First-principles data

Calculations on monoclinic Ba5AgAu (P21/m, no. 11) with r²SCAN yield an electrons per atom (filled shells, Ba 5p) of 6.0, a band centre from the Fermi level (filled shells, Ba 5p) of -14.63 eV, an electrons per atom (filled shells, Ag 4d) of 9.9, a band centre from the Fermi level (filled shells, Ag 4d) of -4.89 eV, an electrons per atom (filled shells, Au 5d) of 9.8 and a band centre from the Fermi level (filled shells, Au 5d) of -4.72 eV. Calculations on trigonal CaErInCl6 (P-31c, no. 163) with r2SCAN+rVV10 yield an electron mass (in the ab plane) of 1.8 m_e and an electron mass (along c) of 1.0 m_e. Calculations on tetragonal La4Zn3Bi8 (I-42m, no. 121) with r2SCAN+rVV10 yield a plasma frequency of 4.32 eV, a rms Fermi velocity of 8.99 ×10⁵ m/s, a resistivity times mean free path of 27.5 ×10⁻¹⁶ Ω m², a lowest plasma frequency of 1.19 eV, a highest plasma frequency of 5.22 eV and a resistivity times mean free path along best axis of 19.3 ×10⁻¹⁶ Ω m². Calculations on hexagonal Ca2YZn6 (P6/mmm, no. 191) with r²SCAN yield a width of hyperbolic range of 0.00 eV and a mean interband ε2 from 800 to 2500 nm of 33. With r²SCAN, we obtain for tetragonal Tb5Ir4Ge10 (P4/mbm, no. 127) a volume of 19.2 Å³ per atom. With r²SCAN, we obtain for monoclinic V3Al7 (C2/m, no. 12) a mean Bader basin volume (V) of 14.2 Å³ and a mean Bader basin volume (Al) of 14.7 Å³. Calculations on La6P2NS3 (C2/m) with r2SCAN+rVV10 yield a reflectance (450 nm) of 25 %, a reflectance (550 nm) of 19 %, a reflectance (633 nm) of 8 % and a reflectance (650 nm) of 7 %. With r²SCAN, we obtain for tetragonal ZrNi2Rh (P4/mmm, no. 123) a shear modulus of 95.7 GPa, a Young's modulus of 247 GPa, a Poisson ratio of 0.29, a density of 9.45 g/cm³, a hydrostatic bulk modulus of 196 GPa and a universal anisotropy index of 0.33. With HSE, we obtain for Cs2PaF7 (C2/c) a computed band gap of 6.28 eV. Calculations on tetragonal BaLaSe2F (P4/nmm, no. 129) with r2SCAN+rVV10 shifted to the HSE06 gap yield a refractive index at long wavelengths of 2.30, an electronic permittivity of 5.29, a refractive index at 589 nm of 2.44, a birefringence at long wavelengths of 0.111, a birefringence at 589 nm of 0.155 and an onset of direct absorption at 1 per μm of 2.71 eV. Calculations on double perovskite Sr2YBiO6 with r2SCAN + SOC yield a valence spin splitting of 0.00 meV, a valence spin splitting coefficient α of 0.00 eV Å, a conduction spin splitting of 0.00 meV and a conduction spin splitting coefficient α of 0.00 eV Å. Calculations on tetragonal Ba2GaBi5 (I4mm, no. 107) with r2SCAN+rVV10 yield a mean Bader charge (Ba) of 1.26 e, a mean Bader charge (Ga) of -0.13 e and a mean Bader charge (Bi) of -0.48 e.